First-principles data

ordered Ga₀.₇₅Al₀.₂₅P (No. 215), Nb atom occupying a Ga lattice site, alloy with ordered site occupancies / r²SCAN / distance from the Nb atom to its nearest neighbour, P (charge +2) 2.41 Å / displacement of the Nb atom from the lattice site (charge +2) 0.02 Å / distance from the Nb atom to its nearest neighbour, P (charge +1) 2.44 Å / displacement of the Nb atom from the lattice site (charge +1) 0.02 Å / distance from the Nb atom to its nearest neighbour, P (charge 0) 2.46 Å / displacement of the Nb atom from the lattice site (charge 0) 0.01 Å